a free-standing (110) film of 8 cation layers cut from monoclinic (P21/c) Hf0.5Zr0.5O2, Hf and Zr in alternate planes, at -3% biaxial strain, bare by r²SCAN+rVV10 (remark: not checked against measurements) -> mean bond distance from O to its 2 nearest-neighbor cations at the surface where the vacuum level is lower 1.98 Å, average Bader charge of O bonded to 2 cations at the surface with the lower vacuum level -1.24 e, mean bond distance from O to its 3 nearest-neighbor cations at the surface where the vacuum level is lower 2.08 Å, average Bader charge of O bonded to 3 cations at the surface with the lower vacuum level -1.30 e
free-standing (001) slab of polar orthorhombic (Pca21) ZrO2 with 6 cation layers, polar axis [001], (1×2) surface cell of 53 Å² with 3 × (OH⁻ adsorbed on the P+ surface, H⁺ on the P− surface) by r²SCAN+rVV10 (remark: not checked against measurements) -> ⟨M–O⟩ bond length of 2-coordinated O at the positive polar (P⁺) termination 2.00 Å, mean Bader charge q_B of μ_2-O at the surface on the positive side of the polarization -1.28 e, ⟨M–O⟩ bond length of 3-coordinated O at the positive polar (P⁺) termination 2.08 Å, mean Bader charge q_B of μ_3-O at the surface on the positive side of the polarization -1.31 e, ⟨M–O⟩ bond length of 4-coordinated O at the positive polar (P⁺) termination 2.22 Å, mean Bader charge q_B of μ_4-O at the surface on the positive side of the polarization -1.36 e
freestanding HfO2 membrane with (112) faces and 8 cation layers, derived from the tetragonal P42/nmc polymorph, hkl relative to a 3.6 Å × 3.6 Å × 5.2 Å cell, unpassivated by r²SCAN+rVV10 (remark: not checked against measurements; it may have no barrier to the lower form; only metastable) -> average bond length of 2-fold coordinated O at the surface with the higher vacuum level 2.07 Å, average net Bader charge of O with 2 cation neighbors at the face with the higher E_vac -1.31 e, average bond length of 3-fold coordinated O at the surface with the higher vacuum level 2.15 Å, average net Bader charge of O with 3 cation neighbors at the face with the higher E_vac -1.31 e